Calculated properties

| crystal | space group | system | functional | remark | result |
|---|---|---|---|---|---|
| copper gallium aluminum oxide (CuGa₂Al₃O₈) | P1, no. 1 | - | r2SCAN meta-GGA | doubtful | hole mass (harmonic mean over directions) 6.007 m_e |
| titanium tin sulfide (TiSnS₄) | P3̄m1, no. 164 | (0001) biaxial strain, ε = +0.8% | PBE+D3(BJ) | doubtful: the gap is so narrow that the bands may be inverted | hole mass (harmonic mean over directions) 0.621 m_e |
| lithium aluminum hafnium oxide (LiAlHf₂O₆) | Pmm2, no. 25 | - | r2SCAN meta-GGA | doubtful: two programs disagree under PBEsol | hole mass (harmonic mean over directions) 1.798 m_e |
| Cd2SnGeO6 | R3 | +1% biaxial strain in the (0001) plane, other dimensions held | GGA-PBE | - | hole mass (harmonic mean over directions) 2.124 m_e; energy relative to the unstrained cell 2.751 meV/atom; mean in-plane stress, positive in tension 4.022 GPa |